Relaxed structures from a DFT study of ZrCl4 adsorbed on bare ZrN(100)

They can include metastable forms and reference structures, such as a clean host or a free molecule. Learned potentials proposed many of the starting structures, and made any amorphous part.

A slab (Cl4N52Zr53), relaxed in rev-vdW-DF2 with the first 52 atoms held:
109
Lattice="11.6754 0 0 0 11.6754 0 0 0 28.014" pbc="T T F"
N 0 0 5.003
Zr 2.245 0.449 5.003
N 4.49 0.898 5.003
Zr 6.735 1.348 5.003
N 8.982 1.796 5.003
Zr 11.227 2.245 5.003
N 1.796 2.694 5.003
Zr 4.042 3.144 5.003
N 6.287 3.593 5.003
Zr 8.532 4.042 5.003
N 10.777 4.49 5.003
Zr 1.348 4.939 5.003
N 3.593 5.389 5.003
Zr 5.838 5.838 5.003
N 8.083 6.287 5.003
Zr 10.328 6.735 5.003
N 0.898 7.185 5.003
Zr 3.144 7.634 5.003
N 5.389 8.083 5.003
Zr 7.634 8.532 5.003
N 9.879 8.982 5.003
Zr 0.449 9.43 5.003
N 2.694 9.879 5.003
Zr 4.939 10.328 5.003
N 7.185 10.777 5.003
Zr 9.43 11.227 5.003
Zr 0 0 7.293
N 2.245 0.449 7.293
Zr 4.49 0.898 7.293
N 6.735 1.348 7.293
Zr 8.982 1.796 7.293
N 11.227 2.245 7.293
Zr 1.796 2.694 7.293
N 4.042 3.144 7.293
Zr 6.287 3.593 7.293
N 8.532 4.042 7.293
Zr 10.777 4.49 7.293
N 1.348 4.939 7.293
Zr 3.593 5.389 7.293
N 5.838 5.838 7.293
Zr 8.083 6.287 7.293
N 10.328 6.735 7.293
Zr 0.898 7.185 7.293
N 3.144 7.634 7.293
Zr 5.389 8.083 7.293
N 7.634 8.532 7.293
Zr 9.879 8.982 7.293
N 0.449 9.43 7.293
Zr 2.694 9.879 7.293
N 4.939 10.328 7.293
Zr 7.185 10.777 7.293
N 9.43 11.227 7.293
N 0 0 9.604
Zr 2.242 0.453 9.58
N 4.49 0.9 9.623
Zr 6.731 1.365 9.577
N 8.979 1.802 9.618
Zr 11.223 2.242 9.581
N 1.802 2.697 9.617
Zr 4.052 3.164 9.571
N 6.284 3.595 9.628
Zr 8.511 4.052 9.571
N 10.776 4.49 9.622
Zr 1.365 4.943 9.577
N 3.595 5.391 9.628
N 8.08 6.284 9.627
Zr 10.31 6.731 9.577
N 0.9 7.185 9.623
Zr 3.164 7.624 9.571
N 5.391 8.08 9.628
Zr 7.624 8.51 9.571
N 9.874 8.979 9.618
Zr 0.453 9.433 9.58
N 2.697 9.874 9.618
Zr 4.943 10.311 9.578
N 7.185 10.776 9.623
Zr 9.433 11.223 9.58
Zr 5.838 5.838 9.738
Zr 0 0 11.777
Zr 4.483 0.892 11.776
Zr 8.994 1.789 11.775
Zr 1.788 2.681 11.775
N 4.024 3.118 11.848
N 8.557 4.024 11.848
Zr 10.784 4.483 11.776
Zr 0.892 7.193 11.776
N 3.118 7.65 11.848
N 7.65 8.558 11.848
Zr 9.885 8.993 11.775
Zr 2.681 9.886 11.775
Zr 7.193 10.784 11.776
N 2.244 0.45 11.916
N 6.742 1.316 11.864
N 11.225 2.244 11.916
Zr 6.296 3.548 11.902
N 1.317 4.933 11.865
Zr 3.547 5.38 11.902
Zr 8.127 6.295 11.903
N 10.36 6.743 11.864
Zr 5.381 8.128 11.902
N 0.45 9.432 11.915
N 4.934 10.36 11.864
N 9.432 11.225 11.915
N 5.837 5.838 11.964
Zr 5.838 5.838 14.106
Cl 6.327 3.391 14.542
Cl 3.393 5.348 14.543
Cl 8.283 6.326 14.542
Cl 5.348 8.284 14.543

A slab (Cl4N52Zr53), relaxed in vdW-DF2 with the first 52 atoms held:
109
Lattice="11.9497 0 0 0 11.9497 0 0 0 28.672" pbc="T T F"
N 0 0 5.12
Zr 2.298 0.46 5.12
N 4.596 0.92 5.12
Zr 6.894 1.379 5.12
N 9.192 1.838 5.12
Zr 11.49 2.298 5.12
N 1.838 2.758 5.12
Zr 4.137 3.217 5.12
N 6.435 3.677 5.12
Zr 8.733 4.137 5.12
N 11.03 4.596 5.12
Zr 1.379 5.056 5.12
N 3.677 5.515 5.12
Zr 5.975 5.975 5.12
N 8.273 6.435 5.12
Zr 10.571 6.894 5.12
N 0.92 7.353 5.12
Zr 3.217 7.813 5.12
N 5.515 8.273 5.12
Zr 7.813 8.733 5.12
N 10.111 9.192 5.12
Zr 0.46 9.651 5.12
N 2.758 10.111 5.12
Zr 5.056 10.571 5.12
N 7.353 11.03 5.12
Zr 9.651 11.49 5.12
Zr 0 0 7.464
N 2.298 0.46 7.464
Zr 4.596 0.92 7.464
N 6.894 1.379 7.464
Zr 9.192 1.838 7.464
N 11.49 2.298 7.464
Zr 1.838 2.758 7.464
N 4.137 3.217 7.464
Zr 6.435 3.677 7.464
N 8.733 4.137 7.464
Zr 11.03 4.596 7.464
N 1.379 5.056 7.464
Zr 3.677 5.515 7.464
N 5.975 5.975 7.464
Zr 8.273 6.435 7.464
N 10.571 6.894 7.464
Zr 0.92 7.353 7.464
N 3.217 7.813 7.464
Zr 5.515 8.273 7.464
N 7.813 8.733 7.464
Zr 10.111 9.192 7.464
N 0.46 9.651 7.464
Zr 2.758 10.111 7.464
N 5.056 10.571 7.464
Zr 7.353 11.03 7.464
N 9.651 11.49 7.464
N 0 0 9.84
Zr 2.293 0.464 9.806
Zr 6.89 1.403 9.805
Zr 11.486 2.293 9.806
Zr 4.151 3.246 9.803
Zr 8.704 4.151 9.802
Zr 1.402 5.06 9.805
Zr 10.547 6.89 9.805
Zr 3.246 7.799 9.803
Zr 7.799 8.704 9.802
Zr 0.464 9.657 9.805
Zr 5.06 10.547 9.805
Zr 9.657 11.486 9.805
N 4.596 0.92 9.867
N 9.189 1.847 9.859
N 1.847 2.761 9.859
N 6.432 3.682 9.871
N 11.03 4.596 9.867
N 3.682 5.518 9.871
N 8.268 6.431 9.871
N 0.92 7.354 9.867
N 5.518 8.268 9.871
N 10.103 9.189 9.859
N 2.761 10.103 9.859
N 7.354 11.03 9.867
Zr 5.975 5.975 10.019
Zr 0 0 12.065
Zr 4.583 0.905 12.062
N 6.902 1.345 12.13
Zr 9.214 1.831 12.061
Zr 1.83 2.736 12.061
N 4.119 3.188 12.115
N 8.761 4.119 12.116
Zr 11.045 4.583 12.062
N 1.345 5.048 12.131
N 10.605 6.902 12.13
Zr 0.905 7.367 12.062
N 3.188 7.831 12.116
N 7.831 8.762 12.116
Zr 10.119 9.214 12.061
Zr 2.736 10.119 12.061
N 5.048 10.605 12.13
Zr 7.367 11.045 12.062
N 2.297 0.46 12.185
N 11.49 2.297 12.185
Zr 6.445 3.615 12.208
Zr 3.615 5.505 12.208
Zr 8.334 6.444 12.208
Zr 5.505 8.335 12.208
N 0.46 9.653 12.184
N 9.652 11.49 12.184
N 5.974 5.975 12.283
Zr 5.975 5.975 14.467
Cl 6.463 3.47 14.908
Cl 3.47 5.486 14.907
Cl 8.48 6.463 14.908
Cl 5.486 8.48 14.908
